| crystal | case | theory | shortest N–Al interatomic distance [Å] | shortest N–Ru interatomic distance [Å] | N solute Bader net charge [e] | Δδ_n (normal expansion, relative to clean GB) [Å] |
|---|---|---|---|---|---|---|
| interstitial N at the Σ3 (112)[1-10] symmetric tilt grain boundary in CsCl-type RuAl | 1.15 solute atoms per nm² | DFT-r2SCAN | 1.96 | 1.99 | -1.64 | 0.06 |